When ScIn<sub>2</sub>AlN<sub>4</sub> [R-3m, no. 166] is calculated with DFT-PBEsol, the ΔE<sub>f</sub> is -0.70 eV atom⁻¹.

We ran RPA@r2SCAN on Ti<sub>2</sub>GeN [P6<sub>3</sub>/mmc, no. 194] and found that its ΔE<sub>f</sub> is -1.20 eV atom⁻¹.